First-principles data

| formula | system | functional | remark | electron barrier change ΔΦ_n upon polarization switching (away from the electrode minus toward it) [eV] |
|---|---|---|---|---|
| shorted FeCAP made of (001)-oriented Pca21 Hf₀.₅Zr₀.₅O₂ and Mo(110) electrodes | 8 cation planes thick, ordered alloy, bcc Mo strained to fit the film, abrupt single-domain model, polarization counted from cubic fluorite, with 1/2 H added for each outermost cation at its top interface, at the top electrode | TASK on r2SCAN+rVV10 geometries | the same calculation in r2SCAN+rVV10 missed its lab check; includes any change in the interface's bonding | -0.46 |